[LDA] GeTe [P3m1]: density of states within about 0.2 eV of the Fermi level = 0.181 states/eV per atom, mean Fermi velocity = 7.106 10⁵ m/s
[HSE06] ordered Ba₀.₅Ca₀.₅AuP [C2/m, monoclinic]: density of states within about 0.4 eV of the Fermi level = 0.088 states/eV per atom
[PET-OMat-S (machine-learned potential)] dimanganese nitride [P6₃/mmc, hexagonal]: shear modulus (Hill average) = 188.8 GPa, Young's modulus (Hill average) = 479.8 GPa, elastic constant C11 = 609.9 GPa, elastic constant C12 = 198.0 GPa, elastic constant C13 = 212.8 GPa, elastic constant C33 = 669.0 GPa
[PET-OMat-S (machine-learned potential)] MoNb₃Ru₂ [Amm2, orthorhombic]: energy of formation = -0.03 eV/atom
[MACE-MPA-0 (machine-learned potential)] Al₅Ni₄Pt [P4/mmm, tetragonal]: lowest optical phonon at the zone centre (negative if imaginary) = 59.90 cm⁻¹
[PBEsol] Hg₆S₃SeTe₂ [P3m1, trigonal]: volume = 28.8 Å³/atom
[PET-OMAD-S (machine-learned potential)] BaAl2SiSn [P3m1]: shear modulus (Hill average) = 13.55 GPa, Young's modulus (Hill average) = 37.05 GPa, elastic constant C11 = 72.68 GPa, elastic constant C12 = 30.57 GPa, elastic constant C13 = 34.52 GPa, elastic constant C33 = 74.30 GPa
[MACE-MPA-0 (machine-learned potential)] GaRhSr [P4/nmm, tetragonal]: volume = 24.7 Å³/atom
[r²SCAN] lithium aluminum disulfide [I4̄2d, tetragonal]: computed band gap = 4.03 eV
[r2SCANh] Hg2SiSeS3 [P1] (remark: doubtful: it includes the strain energy of another functional's geometry): energy of mixing from Hg2SiS4 and Hg2SiSe4 in the I-4 structure = 1.668 meV/atom
[r²SCAN] Hg6S2Te3Se [P1]: lowest optical phonon at the zone centre (negative if imaginary) = 19.31 cm⁻¹
[HSE06] K₂P₂Pt [Cmcm, orthorhombic]: computed smallest direct gap = 1.375 eV
[r²SCAN] Ta2W3CN4 [P3m1]: phonon-limited resistivity at 300 K = 56.8 μΩ cm
[rVV10] Al₂Ba₂Se₅ [P3̄m1, trigonal]: mean electron mass = 0.24 m_e
[LDA] VIrNi [P63/mmc]: density of states within about 0.2 eV of the Fermi level = 0.979 states/eV per atom
[HSE06] AsCuOPd [P4/nmm, tetragonal]: volume = 17.1 Å³/atom
[HSE06] N₂Si [Pa3̄, cubic], biaxially strained by -2.4% in the (001) plane: computed smallest direct gap = 7.324 eV
[PBEsol] AlB₃N₄ [P4̄m2, tetragonal], uniaxial [110] strain of +3% (remark: without LO-TO splitting): top optical phonon = 1142 cm-1
[PBEsol] NaTl2GaF6 [P-3m1]: bulk modulus = 12 GPa
[TM] ordered PtIn₀.₂Al₀.₈ [P4/mmm, tetragonal]: density of states within about 0.2 eV of the Fermi level = 0.295 states/eV per atom
[HSE06] Fe₃Ge [Fm3̄m, cubic]: lowest optical phonon at the zone centre (negative if imaginary) = 165.1 cm⁻¹
[r²SCAN] ordered Mg₀.₆Zn₀.₄S₀.₆Se₀.₄ [R3m, rhombohedral], at a pressure of 2 GPa: static permittivity = 7.2
[PET-OMAD-S (machine-learned potential)] CMo₂Sn [P6̄m2, hexagonal]: volume = 14.2 Å³/atom
[SCAN+rVV10] Pb2Si3Ge5 [R3m]: computed band gap = 0.00 eV